Task: estimate the PBE+D3(BJ) result for a two-dimensional (2D) nanosheet of NbTaS2Se2 in C2/m (layer count 2).
Answer: mean distance to the nearest neighbour 2.509 Å, height between the outermost atoms 9.661 Å and mean spacing of the layers 6.212 Å

Task: estimate the PBEsol result for the (100) surface of IrCoNiSi6 in I4mm (3.8 Å film).
Answer: mean distance to the nearest neighbour 2.300 Å, distance between the film's outermost nuclei 2.898 Å and shortest distance between two atoms 2.257 Å